Simulation summary

Task: estimate the HSE06, on the structure from r2SCANh result for ZnAlSbTe (space group #160).
Answer: ε_∞ (HSE06) 8.66

Task: estimate the HSE06, on the structure from r2SCANh result for HgP (space group R-3m).
Answer: ε_∞ (HSE06) 22.36

Q: What does HSE06, on the structure from r2SCAN+rVV10 give for As₂TeS₂ (space group #166)?
A: The ε_∞ (HSE06) is 25.47.

Task: estimate the HSE06, on the structure from r2SCAN result for BaCdO₂ (space group #62).
Answer: ε_∞ (HSE06) 4.31

Task: estimate the HSE06, on the structure from r2SCAN+rVV10 result for chalcopyrite MgSnAs₂ (space group #122).
Answer: ε_∞ (HSE06) 9.23

Q: What does HSE06, on the structure from r2SCAN+U give for In₂V₂O₇ (space group #12)?
A: The ε_∞ (HSE06) is 5.41.

Q: What does HSE06, on the structure from r2SCAN+rVV10 give for BaPdS₂ (space group #63)?
A: The ε_∞ (HSE06) is 6.24.

Q: What does HSE06, on the structure from r2SCAN give for Ti₃GeO₈ (space group #65)?
A: The ε_∞ (HSE06) is 5.50.

Task: estimate the HSE06, on the structure from r2SCAN result for SiP₄O₁₂ (space group #60).
Answer: ε_∞ (HSE06) 2.32

Task: estimate the HSE06, on the structure from r2SCANh result for yttrium gallium garnet (space group #230).
Answer: ε_∞ (HSE06) 3.65
Measurements on it find an electronic permittivity of 3.72 (garnet).

Task: estimate the HSE06, on the structure from r2SCANh result for Ti8O13 (space group R-3).
Answer: ε_∞ (HSE06) 12.75

Q: What does HSE06, on the structure from r2SCAN+rVV10 give for CaGe₂O₃ (space group #62)?
A: The ε_∞ (HSE06) is 4.36.

Q: What does HSE06, on the structure from r2SCANh give for barium hexatitanate (space group #2)?
A: The ε_∞ (HSE06) is 5.06.

Task: estimate the HSE06, on the structure from r2SCAN+rVV10 result for Ga₅As₃Se₃ (space group #8).
Answer: ε_∞ (HSE06) 8.71

Q: What does HSE06, on the structure from r2SCAN+rVV10 give for C₃O₆N₈ (space group #18)?
A: The ε_∞ (HSE06) is 2.66.

Task: estimate the HSE06, on the structure from r2SCAN result for BaAuO₂ (space group #12).
Answer: ε_∞ (HSE06) 4.90